perovskite CaTiO3 with 2 Sn for Ti in 8 formula units, one quasi-random cell, stress-free, space group P21, pseudocubic axes a ≤ b ≤ c | DFT (LDA) (remark: not checked against measurements; the cell is polar, so this may be a frozen ferroelectric's response; includes local shifts around the defects) | polarization estimated from nominal ionic charges: 1.2 μC/cm2
one P atom in Ir(100) (substitutional site, top surface layer), P displaced from the lattice site after relaxation | rev-vdW-DF2 (remark: the real surface reconstructs, unlike this one) | height h of P above the top atoms of the bare surface: 1.20 Å | Δr(P) relative to the lattice site: 2.24 Å | closest phosphorus–iridium contact distance: 2.28 Å | P Bader charge: 0.18 e | maximum displacement of the host atoms: 0.08 Å
an isolated pair of neutral Co and Bi atoms, lowest electronic state found, relative to the separate atoms | scalar-relativistic LDA (remark: not checked against measurements; lacks spin-orbit coupling, which matters here) | pair potential V(r) at r = 1 Å: 190.5 eV | pair potential V(r) at r = 1.1 Å: 120.5 eV | pair potential V(r) at r = 1.2 Å: 75.39 eV | pair potential V(r) at r = 1.3 Å: 47.30 eV | pair potential V(r) at r = 1.4 Å: 29.48 eV | pair potential V(r) at r = 1.5 Å: 17.44 eV
B4 C1 (space group Cm, no. 8), O on the C site (OC), at the 2a Wyckoff position, CN = 4 (B), d_avg = 1.56 Å, Δμ_i = 0 for all exchanged species, referenced to the pure elements | rev-vdW-DF2 with HSE06 band edges (remark: not checked against measurements) | formation energy with the Fermi level at midgap: -1.67 eV | most stable charge state with the Fermi level at midgap: 0.00 e
InGaZnO₄ in the amorphous state, O atom (bonded to 2 In and 1 Ga; 3.28 Å from the defect) at interstitial H (charge +1; as a hydroxyl; nearest metals Ga at 2.3 Å, In at 2.6 Å, Ga at 2.6 Å, Zn at 2.7 Å and Ga at 2.9 Å) | DFT (r2SCAN) (remark: such values missed their lab check; a learned potential made the glass) | ¹⁷O quadrupolar coupling constant C_Q: 6.16 MHz | EFG tensor asymmetry: 0.24
surface step CH₂CN* + O* → CHCN* + OH* on the (0001) face of cobalt | rev-vdW-DF2 (remark: not checked against measurements) | energy of reaction with all species adsorbed separately: 0.46 eV
α-quartz SiO₂(0001) with 9.7 geminal OH groups per nm², etch step (*O)2Si(OH)2 + H2O(g) → (*O)Si(OH)3 + *OH (H2O breaking the Si-O back bond), A = 1.44 nm² per surface cell | r²SCAN+rVV10 | r(Si–O) for the newly formed bond, product: 1.63 Å | r(O–H) for the newly formed bond, product: 0.98 Å
Ru (space group P6₃/mmc, no. 194) | PBEsol + non-self-consistent spin-orbit coupling on rescaled r²SCAN geometries (remark: not checked against measurements) | area-normalized bulk ballistic conductance G_bal/A along [101̄0] at 300 K: 1.41 ×10¹⁵ S/m²